Simulation summary

HSE06 run on chalcopyrite copper aluminum ditelluride, uniaxially strained by +1.6% along [100], zero transverse strain finished: average nearest-neighbor distance ⟨dNN⟩ = 2.626 Å, minimum first-shell coordination distance d_min of Cu = 2.620 Å, longest Cu bond length in the first coordination shell = 2.621 Å
PBEsol run on antiferrodistortive strontium titanate, ε_biax = -2% in the (001) plane finished: relative change in the (001) interplanar spacing = 1.510 %
BLYP run on HfNi4S4 (I-42m) finished: density of states within about 0.2 eV of the Fermi energy = 0.858 states/eV per atom
HSE06 run on PdCo2Pt5Ni2 (P2/m), +2% uniaxial strain parallel to [100] finished: calculated band gap Eg = 0.00 eV
HSE06 run on CrN (chromium nitride) (I4/mmm) (remark: doubtful) finished: calculated band gap Eg = 1.08 eV
LAK run on HfPdAs (P-62m) finished: density of states within about 0.2 eV of the Fermi energy = 0.599 states/eV per atom
PET-OMat-S (machine-learned potential) run on TaPd6Al (P4/mmm), +2% uniaxial strain parallel to [001] finished: strain energy = 2.725 meV/atom, applied uniaxial stress (σ > 0 for tension) = 3.016 GPa
r²SCAN run on Zr2Ti2C3N (R-3m) finished: E_f = -1.23 eV per atom
MGGAC run on RbKHgTe (F-43m) finished: directionally averaged hole effective mass (harmonic mean) = 0.555 m_e
PBEsol run on CaLa2CoBi (Imma), ε_biax = +1% in the (001) plane finished: density of states within about 0.2 eV of the Fermi energy = 0.701 states/eV per atom, strain energy = 1.835 meV/atom, mean in-plane stress (negative in compression) = 0.997 GPa
MN15 run on wurtzite GaAs (P63mc), +3% biaxial strain in the (11-20) plane, other dimensions held finished: calculated band gap Eg = 1.98 eV [lab value: unstrained GaAs (zincblende, F-43m): band gap 1.43 eV]
SOGGA run on GaTaO4 (gallium tantalate) (P1) (remark: doubtful: it includes the strain energy of another functional's geometry) finished: E_f = -2.41 eV per atom
PBEsol run on CaMgCo2Si2 (P-3m1), under 6 GPa finished: magnetic moment per atom = 0.06 μB per atom
HSE03 run on Sc4Ag2ZnAl (R-3m) finished: calculated band gap Eg = 0.00 eV
PBEsol run on ordered MnIn0.2Al0.8 (P4/mmm) finished: E_f = -0.13 eV per atom
r²SCAN run on LuSiO (R-3m) finished: directionally averaged hole effective mass (harmonic mean) = 0.614 m_e